Simulation summary

According to PBEsol (partly with r2SCAN force constants) + T-matrix and Boltzmann transport, Co on B's site in BN (F-43m) (neutral, 2 unpaired electrons, 1e20 defects/cm³) (remark: the same calculation in r2SCAN missed its lab check; leaves out scattering by the defect's spin or reorientation; rough, as its electronic state depends on the k-points; the force constants are rough; sensitive to a small gap between the defect's levels) has an average defect scattering rate of 3 THz phonons from mass contrast alone of 0.42 ns⁻¹, an average defect scattering rate of 4 THz phonons from mass contrast alone of 1.6 ns⁻¹, an average defect scattering rate of 6 THz phonons from mass contrast alone of 16 ns⁻¹, an average defect scattering rate of 8 THz phonons from mass contrast alone of 170 ns⁻¹, an average defect scattering rate of 12 THz phonons from mass contrast alone of 130 ns⁻¹ and an average defect scattering rate of 16 THz phonons from mass contrast alone of 70 ns⁻¹.
At the PBEsol (partly with r2SCAN force constants) + T-matrix and Boltzmann transport level, Fe_{In} in c-In2O3 (In(S6) site, +1 charge state, 4 unpaired electrons, without free-carrier scattering, defect density 1×10^20 cm^-3) (remark: the same calculation in r2SCAN missed its lab check on dopants that give free carriers; leaves out scattering by the defect's spin or reorientation; the change in the bonds probably reaches beyond the atoms calculated) shows an average defect scattering rate of 0.5 THz phonons from mass contrast alone of 0.0044 ns⁻¹, an average defect scattering rate of 1 THz phonons from mass contrast alone of 0.069 ns⁻¹, an average defect scattering rate of 1.5 THz phonons from mass contrast alone of 0.35 ns⁻¹, an average defect scattering rate of 2 THz phonons from mass contrast alone of 1.2 ns⁻¹, an average defect scattering rate of 3 THz phonons from mass contrast alone of 11 ns⁻¹ and an average defect scattering rate of 4 THz phonons from mass contrast alone of 24 ns⁻¹.
According to r2SCAN + T-matrix and Boltzmann transport, Y_{Zn} in ZnInGaO4 (#160) (ordered host, 1×10²⁰ defects per cm³ in charge state +1, excluding free-carrier scattering) (remark: this method missed its lab check on dopants that give free carriers; the real, disordered material conducts heat much less well) has an average defect scattering rate of 1.5 THz phonons from mass contrast alone of 0.087 ns⁻¹.
At the r2SCAN + T-matrix and Boltzmann transport level, B_{O} in B1 MgO (charge q = 0, 2S = 3, n_def = 1×10²⁰ cm⁻³) (remark: this method missed its lab check; leaves out scattering by the defect's spin or reorientation) shows an average defect scattering rate of 2 THz phonons from mass contrast alone of 0.0037 ns⁻¹, an average defect scattering rate of 3 THz phonons from mass contrast alone of 0.017 ns⁻¹, an average defect scattering rate of 4 THz phonons from mass contrast alone of 0.051 ns⁻¹, an average defect scattering rate of 6 THz phonons from mass contrast alone of 0.20 ns⁻¹, an average defect scattering rate of 8 THz phonons from mass contrast alone of 0.28 ns⁻¹ and an average defect scattering rate of 12 THz phonons from mass contrast alone of 10 ns⁻¹.
At the PBEsol (partly with r2SCAN force constants) + T-matrix and Boltzmann transport level, Ni_{Al} in zinc-blende AlAs (charge q = 0, 2S = 3, n_def = 1×10²⁰ cm⁻³) (remark: the same calculation in r2SCAN missed its lab check; leaves out scattering by the defect's spin or reorientation) shows an average defect scattering rate of 0.5 THz phonons from mass contrast alone of 0.0036 ns⁻¹, an average defect scattering rate of 1 THz phonons from mass contrast alone of 0.073 ns⁻¹, an average defect scattering rate of 1.5 THz phonons from mass contrast alone of 0.58 ns⁻¹, an average defect scattering rate of 2 THz phonons from mass contrast alone of 4.8 ns⁻¹, an average defect scattering rate of 3 THz phonons from mass contrast alone of 11 ns⁻¹ and an average defect scattering rate of 4 THz phonons from mass contrast alone of 8.0 ns⁻¹.
At the HSE06 (partly with r2SCAN force constants) + T-matrix and Boltzmann transport level, Ta_{Al} in B3 AlP (charge state +2, free-carrier scattering neglected, defect concentration 1 × 10²⁰ cm⁻³) (remark: the same calculation in r2SCAN missed its lab check on dopants that give free carriers; from a small supercell, whose images affect the defect strongly) shows an average defect scattering rate of 1 THz phonons from mass contrast alone of 1.6 ns⁻¹, an average defect scattering rate of 1.5 THz phonons from mass contrast alone of 17 ns⁻¹, an average defect scattering rate of 2 THz phonons from mass contrast alone of 260 ns⁻¹, an average defect scattering rate of 3 THz phonons from mass contrast alone of 110 ns⁻¹, an average defect scattering rate of 4 THz phonons from mass contrast alone of 65 ns⁻¹ and an average defect scattering rate of 6 THz phonons from mass contrast alone of 65 ns⁻¹.
At the r2SCAN + T-matrix and Boltzmann transport level, Na_{Ga} in zinc-blende GaSb (#216) (1×10²⁰ cm⁻³ defects in the -2 charge state, Na displaced on relaxation into an interstitial–vacancy-like pair, without phonon–carrier scattering) (remark: this method missed its lab check on dopants that give free carriers) shows an average defect scattering rate of 0.5 THz phonons from mass contrast alone of 0.0083 ns⁻¹, an average defect scattering rate of 1 THz phonons from mass contrast alone of 0.17 ns⁻¹, an average defect scattering rate of 1.5 THz phonons from mass contrast alone of 2.2 ns⁻¹, an average defect scattering rate of 2 THz phonons from mass contrast alone of 11 ns⁻¹ and an average defect scattering rate of 3 THz phonons from mass contrast alone of 1.7 ns⁻¹.
At the PBEsol (partly with r2SCAN force constants) + T-matrix and Boltzmann transport level, Al_{Zn} in sphalerite ZnTe (charge state +1, free-carrier scattering neglected, defect concentration 1 × 10²⁰ cm⁻³) (remark: the same calculation in r2SCAN missed its lab check on dopants that give free carriers) shows an average defect scattering rate of 0.5 THz phonons from mass contrast alone of 0.0090 ns⁻¹, an average defect scattering rate of 1 THz phonons from mass contrast alone of 0.23 ns⁻¹, an average defect scattering rate of 1.5 THz phonons from mass contrast alone of 3.3 ns⁻¹ and an average defect scattering rate of 2 THz phonons from mass contrast alone of 8.9 ns⁻¹.